Computed values

Calculations on conduction electrons in La<sub>6</sub>MgGe<sub>2</sub>S<sub>14</sub> [#143] with HSE06 + SOC yield a thermopower S with 1e+21 carriers/cm³ at 900 K of -96 μV/K. With HSE06 + SOC, we obtain for conduction electrons in Ba<sub>4</sub>VN<sub>4</sub> [#2] a thermopower S with 1e+18 carriers/cm³ at 900 K of -7 μV/K. Calculations on conduction electrons in BaBi<sub>2</sub>O<sub>5</sub> [#63] with HSE06 + SOC yield a thermopower S with 1e+18 carriers/cm³ at 900 K of -8 μV/K. With HSE06 + SOC, we obtain for holes in BiP5 [P21/m] a thermopower S with 1e+19 carriers/cm³ at 900 K of -4 μV/K. Calculations on conduction electrons in 51R-SiC with HSE06 + SOC yield a thermopower S with 1e+18 carriers/cm³ at 900 K of -664 μV/K, a thermopower S with 1e+19 carriers/cm³ at 900 K of -466 μV/K, a thermopower S with 1e+20 carriers/cm³ at 900 K of -271 μV/K and a thermopower S with 1e+21 carriers/cm³ at 900 K of -99 μV/K. With r2SCAN + SOC, we obtain for conduction electrons in MoNiP<sub>2</sub> [#194] (remark: The undoped crystal's own electrons and holes change the coefficient by 10 μV/K or more up to 10²¹ per cm³ at 300 K, up to 10²¹ at 600 K and up to 10²¹ at 900 K, and the second set's often at heavier doping and lower temperature too. Those values hang on the overlap, and on giving electrons and holes the same relaxation time. r2SCAN can close a real gap. HSE06 gives these bands no gap) a thermopower S with 1e+18 carriers/cm³ at 900 K of -5 μV/K, a thermopower S with 1e+19 carriers/cm³ at 900 K of -5 μV/K and a thermopower S with 1e+21 carriers/cm³ at 900 K of -9 μV/K. With HSE06 hybrid DFT, we obtain for electrons in TaVO5 [P21/c] a thermopower S with 1e+21 carriers/cm³ at 900 K of -88 μV/K. Calculations on conduction electrons in HP-KB<sub>3</sub>O<sub>5</sub> with HSE06 + SOC yield a thermopower S with 1e+21 carriers/cm³ at 900 K of -55 μV/K. With HSE06 + SOC, we obtain for hole-type charge carriers in PdSi<sub>3</sub>P<sub>2</sub> [#1] a thermopower S with 1e+18 carriers/cm³ at 900 K of -28 μV/K. Calculations on conduction electrons in Zn<sub>2</sub>TiO<sub>4</sub> [#227] with HSE06 + SOC yield a thermopower S with 1e+18 carriers/cm³ at 900 K of -879 μV/K, a thermopower S with 1e+19 carriers/cm³ at 900 K of -681 μV/K, a thermopower S with 1e+20 carriers/cm³ at 900 K of -482 μV/K and a thermopower S with 1e+21 carriers/cm³ at 900 K of -284 μV/K. With r2SCAN + SOC, we obtain for hole-type charge carriers in epsilon-InSe (remark: The undoped crystal's own electrons and holes change the coefficient by 10 μV/K or more up to 10¹⁸ per cm³ at 900 K, and the second set's often at heavier doping and lower temperature too. Those values hang on the gap, and on giving electrons and holes the same relaxation time. r2SCAN usually makes a gap too narrow. HSE06 gives these bands a gap of 1.13 eV) a thermopower S with 1e+21 carriers/cm³ at 900 K of 56 μV/K. Calculations on holes in LaNb7O19 [P321] with HSE06 + SOC yield a thermopower S with 1e+18 carriers/cm³ at 900 K of 714 μV/K, a thermopower S with 1e+19 carriers/cm³ at 900 K of 515 μV/K, a thermopower S with 1e+20 carriers/cm³ at 900 K of 319 μV/K and a thermopower S with 1e+21 carriers/cm³ at 900 K of 143 μV/K.